| compound | system | method | remark | core-level Mg 2p3/2 binding-energy shift (relative to the substrate's own line) [eV] |
|---|---|---|---|---|
| bare MgO (100) substrate | surface Mg atom (bonded to 5 O, and to N of the adsorbate; 0.1 Å above the adsorbate-free surface's top heavy atom; one of 2 alike) beside intact adsorbed SiMe2(NMe2)2, 0.71 nm⁻² coverage | HSE06 ΔSCF on r2SCAN+rVV10 geometries | its lab check passed, but had no case like this | 0.55 |